Simulation summary

V4Ga2N [I41/amd] by r2SCAN -> √⟨v_F²⟩ 2.09 10⁵ m/s, a-axis plasma frequency 2.20 eV, unscreened plasma frequency along b 2.20 eV, plasma frequency along the c axis 1.49 eV
beta-ditantalum hydride by r2SCAN -> √⟨v_F²⟩ 6.04 10⁵ m/s, a-axis plasma frequency 6.25 eV, unscreened plasma frequency along b 5.77 eV, plasma frequency along the c axis 5.81 eV
Y2AsS [R-3m] by r2SCAN -> √⟨v_F²⟩ 8.38 10⁵ m/s, a-axis plasma frequency 4.73 eV, unscreened plasma frequency along b 4.73 eV, plasma frequency along the c axis 5.30 eV
Zr4TaN4 [I4/m] by r2SCAN -> √⟨v_F²⟩ 4.68 10⁵ m/s, a-axis plasma frequency 3.77 eV, unscreened plasma frequency along b 3.77 eV, plasma frequency along the c axis 2.86 eV
η-W3Ni3C by r2SCAN -> √⟨v_F²⟩ 1.44 10⁵ m/s, a-axis plasma frequency 1.91 eV, unscreened plasma frequency along b 1.91 eV, plasma frequency along the c axis 1.91 eV
A15 Mo3Ga [Pm-3n] by r2SCAN -> √⟨v_F²⟩ 4.86 10⁵ m/s, a-axis plasma frequency 4.33 eV, unscreened plasma frequency along b 4.33 eV, plasma frequency along the c axis 4.33 eV
Li2ZnSi [P63/mmc] by r2SCAN -> √⟨v_F²⟩ 7.74 10⁵ m/s, a-axis plasma frequency 3.40 eV, unscreened plasma frequency along b 3.40 eV, plasma frequency along the c axis 1.74 eV
1T-ZrTe2 [P-3m1] by r2SCAN -> √⟨v_F²⟩ 4.83 10⁵ m/s, a-axis plasma frequency 2.54 eV, unscreened plasma frequency along b 2.54 eV, plasma frequency along the c axis 1.42 eV, r2SCAN Drude plasma frequency averaged in the layer plane 2.54 eV
Pt3Au2 [R-3m] by r2SCAN -> √⟨v_F²⟩ 5.10 10⁵ m/s, a-axis plasma frequency 7.19 eV, unscreened plasma frequency along b 7.19 eV, plasma frequency along the c axis 5.84 eV
LiCa3Ga3 [C2/m] by r2SCAN -> √⟨v_F²⟩ 3.53 10⁵ m/s, a-axis plasma frequency 2.16 eV, unscreened plasma frequency along b 3.10 eV, plasma frequency along the c axis 3.15 eV
YZr3N4 [Pm-3m] by r2SCAN -> √⟨v_F²⟩ 9.61 10⁵ m/s, a-axis plasma frequency 7.27 eV, unscreened plasma frequency along b 7.27 eV, plasma frequency along the c axis 7.27 eV
MoPd3 [R-3m] by r2SCAN -> √⟨v_F²⟩ 4.47 10⁵ m/s, a-axis plasma frequency 7.26 eV, unscreened plasma frequency along b 7.26 eV, plasma frequency along the c axis 4.91 eV
AuCu3-type YIn3 [Pm-3m] by r2SCAN -> √⟨v_F²⟩ 9.04 10⁵ m/s, a-axis plasma frequency 6.51 eV, unscreened plasma frequency along b 6.51 eV, plasma frequency along the c axis 6.51 eV
orthorhombic ruthenium diboride by r2SCAN -> √⟨v_F²⟩ 5.02 10⁵ m/s, a-axis plasma frequency 3.25 eV, unscreened plasma frequency along b 4.31 eV, plasma frequency along the c axis 3.29 eV
γ-molybdenum monocarbide by r2SCAN -> √⟨v_F²⟩ 6.10 10⁵ m/s, a-axis plasma frequency 4.39 eV, unscreened plasma frequency along b 4.39 eV, plasma frequency along the c axis 3.90 eV
Zr2As3Se [P4mm] by r2SCAN -> √⟨v_F²⟩ 8.88 10⁵ m/s, a-axis plasma frequency 5.80 eV, unscreened plasma frequency along b 5.80 eV, plasma frequency along the c axis 1.24 eV
platinum ditelluride [P-3m1] by r2SCAN -> √⟨v_F²⟩ 6.59 10⁵ m/s, a-axis plasma frequency 4.44 eV, unscreened plasma frequency along b 4.44 eV, plasma frequency along the c axis 4.13 eV, r2SCAN Drude plasma frequency averaged in the layer plane 4.44 eV
ordered Ba0.5Sr0.5 [Cmmm] by r2SCAN -> √⟨v_F²⟩ 3.97 10⁵ m/s, a-axis plasma frequency 2.37 eV, unscreened plasma frequency along b 1.99 eV, plasma frequency along the c axis 1.91 eV
Ni3Pd4 [R-3m] by r2SCAN -> √⟨v_F²⟩ 6.02 10⁵ m/s, a-axis plasma frequency 6.37 eV, unscreened plasma frequency along b 6.37 eV, plasma frequency along the c axis 2.21 eV
CaCu4As2 [R-3m] by r2SCAN -> √⟨v_F²⟩ 5.99 10⁵ m/s, a-axis plasma frequency 3.27 eV, unscreened plasma frequency along b 3.27 eV, plasma frequency along the c axis 2.99 eV
Ti5Al2Sn [I4/mmm] by r2SCAN -> √⟨v_F²⟩ 2.57 10⁵ m/s, a-axis plasma frequency 2.89 eV, unscreened plasma frequency along b 2.89 eV, plasma frequency along the c axis 2.08 eV
YPt2Zn4 [I4/mmm] by r2SCAN -> √⟨v_F²⟩ 7.19 10⁵ m/s, a-axis plasma frequency 5.12 eV, unscreened plasma frequency along b 5.12 eV, plasma frequency along the c axis 4.19 eV
Ti3Co4Zn [R-3m] by r2SCAN -> √⟨v_F²⟩ 4.02 10⁵ m/s, a-axis plasma frequency 3.28 eV, unscreened plasma frequency along b 3.28 eV, plasma frequency along the c axis 3.25 eV
HfZrPt6 [P4/mmm] by r2SCAN -> √⟨v_F²⟩ 7.14 10⁵ m/s, a-axis plasma frequency 2.20 eV, unscreened plasma frequency along b 2.20 eV, plasma frequency along the c axis 2.21 eV
TaZn3 [Pm-3m] by r2SCAN -> √⟨v_F²⟩ 6.81 10⁵ m/s, a-axis plasma frequency 4.87 eV, unscreened plasma frequency along b 4.87 eV, plasma frequency along the c axis 4.87 eV
Ti5In4Al [P4/mmm] by r2SCAN -> √⟨v_F²⟩ 3.11 10⁵ m/s, a-axis plasma frequency 3.28 eV, unscreened plasma frequency along b 3.28 eV, plasma frequency along the c axis 1.60 eV
Sc2SeS [P4/mmm] by r2SCAN -> √⟨v_F²⟩ 6.99 10⁵ m/s, a-axis plasma frequency 6.08 eV, unscreened plasma frequency along b 6.08 eV, plasma frequency along the c axis 6.23 eV
ordered RhSn0.5Si0.5 [Pmmn] by r2SCAN -> √⟨v_F²⟩ 8.02 10⁵ m/s
MgTi3N4 [Pm-3m] by r2SCAN -> √⟨v_F²⟩ 6.90 10⁵ m/s, a-axis plasma frequency 5.61 eV, unscreened plasma frequency along b 5.61 eV, plasma frequency along the c axis 5.61 eV
ScZrN [P-6m2] by r2SCAN -> √⟨v_F²⟩ 3.10 10⁵ m/s, a-axis plasma frequency 2.48 eV, unscreened plasma frequency along b 2.48 eV, plasma frequency along the c axis 1.36 eV
Zr4Re2N [Fd-3m] by r2SCAN -> √⟨v_F²⟩ 2.27 10⁵ m/s, a-axis plasma frequency 2.25 eV, unscreened plasma frequency along b 2.25 eV, plasma frequency along the c axis 2.25 eV
Lu2Co3Al [R-3m] by r2SCAN -> √⟨v_F²⟩ 3.68 10⁵ m/s